Simulation summary

rhombohedral KPrS2 (R-3m, no. 166), (0001) plane strained biaxially by +1.6%; DFT-HSE06 (remark: doubtful: the run may have ended in a false, metastable or unconverged electronic or spin state); calculated band gap 0.0 eV
orthorhombic Ga2Y9Zn (Cmmm, no. 65); DFT-HSE06; calculated band gap 0.0 eV